Simulation summary

C (No. 227), Te_C
functional: DFT (r2SCAN)
remark: this charge state isn't settled
local moment on the Te atom (charge +1, in its PAW sphere): 0.17 μB
local moment on the Te atom (charge -1, in its PAW sphere): 0.01 μB